Crystal, Space group, Theory, Average Drude plasma frequency [eV]
La3Pt2, R-3, "r2SCAN, from the Fermi surface", 2.10
U2Ru3Ga, R-3m, "r2SCAN, from the Fermi surface", 3.17
Os2BeSi, Fm-3m, "r2SCAN, from the Fermi surface", 8.93
Ti2In5, P4/mbm, "r2SCAN, from the Fermi surface", 2.26
Ti6Ru5Cu3, P4/mmm, "PBE, from the Fermi surface", 3.08
CrB-type YGe, -, "r2SCAN, from the Fermi surface", 3.90
Ba2N2Cl, C2/c, "r2SCAN+rVV10, from the Fermi surface", 2.45
Zr3NiN, Cmcm, "r2SCAN+rVV10, from the Fermi surface", 3.33
InTi4N3, R-3m, "r2SCAN, from the Fermi surface", 2.60
alpha-ThC2, C2/c, "r2SCAN+rVV10, from the Fermi surface", 5.78
Sc4BI5, C2/m, "r2SCAN+rVV10, from the Fermi surface", 1.71
CoBe12, I4/mmm, "PBE, from the Fermi surface", 3.70
ScRhGe, P-62m, "r2SCAN, from the Fermi surface", 4.09
Nb2V3Ga, R-3m, "r2SCAN, from the Fermi surface", 2.39
PaRhGa2, Cmcm, "r2SCAN, from the Fermi surface", 1.78
PaUCo2, P213, "r2SCAN, from the Fermi surface", 2.38
Th3Cd2C, Cmmm, "r2SCAN, from the Fermi surface", 3.59
RhSn2, I4/mcm, "r2SCAN, from the Fermi surface", 5.01
YIrAl, Pnma, "PBE, from the Fermi surface", 3.35
Tc4Fe2GeSb, R-3m, "r2SCAN, from the Fermi surface", 3.62
CaPd2P2, I4/mmm, "r2SCAN, from the Fermi surface", 5.10
Fe4ZnB4, Immm, "r2SCAN, from the Fermi surface", 3.68
Y3Tc2Si3, Cmcm, "r2SCAN, from the Fermi surface", 2.64
Th2Pd2S, I4/mmm, "r2SCAN+rVV10, from the Fermi surface", 3.54